Q: What does r2SCAN+SOC give for orthorhombic AuGa4Pt3Sr2 (C222)?
A: The average DOS within approximately ±0.4 eV of the Fermi level is 0.467 states/eV per atom.

Q: What does HSE give for manganese at the cobalt position (Mn_Co) in tetragonal AuCo2Te4 (I41/amd) (1 of 8 replaced)?
A: The average DOS within approximately ±0.4 eV of the Fermi level is 0.238 states/eV per atom, the spin polarization near E_F is 7.38 %, the net magnetic moment of the simulation cell (spin only) is 2.882 μ_B and the largest local spin magnetic moment μ_spin is 4.055 μ_B.

Q: What does OFR2 give for triclinic Ir2Nb (P-1)?
A: The average DOS within approximately ±0.4 eV of the Fermi level is 0.705 states/eV per atom.

Q: What does r²SCAN give for oxygen at the nitrogen position (O_N) in cubic Cr3NPd (Pm-3m) (x_O = 12.5%) (remark: not the ground state; doubtful: this method may have relaxed the cell to another structure than the given one)?
A: The average DOS within approximately ±0.4 eV of the Fermi level is 1.087 states/eV per atom.

Task: estimate the r2SCAN+D4 result for Ag2In (Pnma).
Answer: average DOS within approximately ±0.4 eV of the Fermi level 0.269 states/eV per atom

Task: estimate the HSE result for bismuth at the germanium position (Bi_Ge) in trigonal GeS2Sc3 (P-3m1) (1 of 4 replaced).
Answer: average DOS within approximately ±0.4 eV of the Fermi level 0.309 states/eV per atom

Task: estimate the MGGAC result for a neutral manganese-site vacancy (V_Mn) in rhombohedral GeMn3Ta2 (R-3m) (24 atoms per supercell).
Answer: average DOS within approximately ±0.4 eV of the Fermi level 0.815 states/eV per atom, spin polarization near E_F 3.87 %, net magnetic moment of the simulation cell (spin only) 20.02 μ_B and largest local spin magnetic moment μ_spin 2.772 μ_B

Task: estimate the r²SCAN result for Ca2AgIn8 (P4/mmm).
Answer: average DOS within approximately ±0.4 eV of the Fermi level 0.400 states/eV per atom